Calculations on HfAu (space group P4/nmm) with r²SCAN yield a root-mean-square displacement of hafnium along the c axis at 298 K of 0.064 Å, a Hf RMS displacement ⊥ c at 298 K of 0.065 Å, a root-mean-square displacement of gold along the c axis at 298 K of 0.073 Å and an Au RMS displacement ⊥ c at 298 K of 0.078 Å.
Calculations on NiTi₄(PO₄)₆ (space group R3̄, No. 148) with r2SCAN+U yield a root-mean-square displacement of nickel along the c axis at 298 K of 0.068 Å, a Ni RMS displacement ⊥ c at 298 K of 0.085 Å, a root-mean-square displacement of titanium along the c axis at 298 K of 0.066 Å, a Ti RMS displacement ⊥ c at 298 K of 0.066 Å, a root-mean-square displacement of phosphorus along the c axis at 298 K of 0.073 Å and a P RMS displacement ⊥ c at 298 K of 0.063 Å.